DFT results

compound & case & functional & remark & shortest C-Ti distance from the solute [Å] & shortest C-Mo distance from the solute [Å] & Voronoi volume of the C solute [Å³] \\
\hline
interstitial C at the coincidence interface of tetragonal MoSi2(110) with Ti(0001) & most stable site, one solute atom per 0.71 nm², matched at 4:9 surface cells, rotated by 0.1°, Ti strained by 2.8% and 2.5% & r2SCAN meta-GGA & an idealized interface, with no sites tried inside the Ti & 2.00 & 2.21 & 9.9 \\